DFT results

Task: estimate the HSE06 result for Ag_Al in AlN (charge -1, spin 1/2, about C3v symmetry, nucleus: Al with 4 N at 1.86 to 1.91 Å, 1.86 Å from the atom with the most spin, mean of 3 alike) (remark: the isotropic part lacks core polarization).
Answer: principal ²⁷Al hyperfine value (smallest in size) -13.9 MHz, principal ²⁷Al hyperfine value (middle in size) -15.0 MHz and principal ²⁷Al hyperfine value (largest in size) -15.6 MHz